Calculated properties

## monoclinic AlInO₃ (C2/m)
GGA-PBEsol results
mean electron mass: 0.29 m_e

## monoclinic Cs₂H₄AsPO₈ (Pm)
r2SCAN+D3(BJ) results
mean electron mass: 0.56 m_e